Compound & Space group & Functional & Result \\
\hline
Cu6GdNaO8 & Pm-3 & r²SCAN+U & mean Bader basin volume (Na) 7.1 Å³; mean Bader basin volume (Gd) 12.8 Å³; mean Bader basin volume (Cu) 10.3 Å³; mean Bader basin volume (O) 11.2 Å³ \\
Zn3Pd4 & R-3 & r²SCAN & mean Bader basin volume (Pd) 16.3 Å³; mean Bader basin volume (Zn) 11.1 Å³ \\
GaIr2CaAs & P4/nmm & r²SCAN & mean Bader basin volume (Ca) 12.8 Å³; mean Bader basin volume (Ir) 22.7 Å³; mean Bader basin volume (Ga) 13.8 Å³; mean Bader basin volume (As) 16.8 Å³ \\
Al4SrTe7 & Pmn21 & r²SCAN+rVV10 & mean Bader basin volume (Sr) 25.4 Å³; mean Bader basin volume (Al) 8.4 Å³; mean Bader basin volume (Te) 49.7 Å³ \\
Bi2Cu2Al2S3Cl8 & P63/m & r²SCAN+rVV10 & mean Bader basin volume (Bi) 23.5 Å³; mean Bader basin volume (Cu) 15.6 Å³; mean Bader basin volume (Al) 4.5 Å³; mean Bader basin volume (S) 23.8 Å³; mean Bader basin volume (Cl) 31.0 Å³ \\
Tl6IBr3F2 & C2/m & r²SCAN+rVV10 & mean Bader basin volume (Tl) 29.4 Å³; mean Bader basin volume (I) 42.1 Å³; mean Bader basin volume (Br) 33.6 Å³; mean Bader basin volume (F) 15.3 Å³ \\
PaMn2AcO8 & I-4 & r²SCAN+U & mean Bader basin volume (Mn) 8.6 Å³; mean Bader basin volume (Ac) 20.5 Å³; mean Bader basin volume (Pa) 15.1 Å³; mean Bader basin volume (O) 13.5 Å³ \\
Cs2SeS & P21/c & r²SCAN+rVV10 & mean Bader basin volume (Cs) 39.0 Å³; mean Bader basin volume (Se) 38.1 Å³; mean Bader basin volume (S) 36.3 Å³ \\
IrAgTeO6 & P-31c & r²SCAN & mean Bader basin volume (Ag) 17.1 Å³; mean Bader basin volume (Ir) 11.7 Å³; mean Bader basin volume (Te) 9.3 Å³; mean Bader basin volume (O) 13.0 Å³ \\
Zn2PtSr & Cmcm & r²SCAN & mean Bader basin volume (Sr) 20.1 Å³; mean Bader basin volume (Pt) 26.9 Å³; mean Bader basin volume (Zn) 19.6 Å³ \\
SnSrSe2 & P4/mmm & r²SCAN+rVV10 & mean Bader basin volume (Sr) 18.9 Å³; mean Bader basin volume (Sn) 25.1 Å³; mean Bader basin volume (Se) 35.4 Å³ \\
UCl3F & C2/m & r²SCAN+rVV10 & mean Bader basin volume (U) 17.6 Å³; mean Bader basin volume (Cl) 27.8 Å³; mean Bader basin volume (F) 15.5 Å³ \\